{"compound": "OH-terminated amorphous InGaZnO4 (6.9 OH nm⁻²)", "system": "I atom (bonded to In of the surface; accepting 2 H bonds from O) of reacted SiH2I2 (split into SiH2 (on O), I (on Zn) and I (on In)), adsorbate coverage of 0.86 per nm²", "method": "PBEsol ΔSCF on r2SCAN+rVV10 geometries", "remark": "its lab check passed, but had no case like this; one small patch, and a learned potential made the glass; the surface is metastable, as it has a lower form; other products may be lower", "iodine 3d5/2 ionisation energy referred to the adsorbate-free surface's vacuum level after calibration against a single measured line [eV]": 624.51}
{"compound": "α-cristobalite SiO2(101) at a single-silanol coverage of 4.9 groups/nm²", "system": "etch step (*O)SnF3 + HCl(g) → *OH + SnClF3(g) (HCl breaking the last Sn-O back bond; once the site has reacted with 2 HF; Sn in place of the reacting Si atom; the site also has a dative bond to *OH), A_cell = 1.63 nm²", "method": "HSE06-D3(BJ)//r2SCAN+rVV10 with a ωB97M-V cluster correction", "remark": "not checked against measurements", "ΔE_ads prior to reaction (< 0 when bound) [eV]": -0.37, "reaction energy ΔEr (free reactants → free products) [eV]": 0.74}